We ran MACE-MPA-0 (machine-learned potential) on Ru$_3$Sb (Pmmn) and found that its lowest q = 0 optical phonon frequency ν$_{opt}$ (minus sign if imaginary) is 35.47 cm-1.
When GaBiO$_3$ (I4/mcm) is calculated with LDA, the calculated E$_g$ (direct) is 1.472 eV.